Simulation summary

DFT (r2SCAN) gives tetragonal RuTa2 (I4/mmm) a universal anisotropy index A^U of 0.48.
DFT (r2SCAN) gives tetragonal MgTi2V (P4/mmm) a universal anisotropy index A^U of 2.3.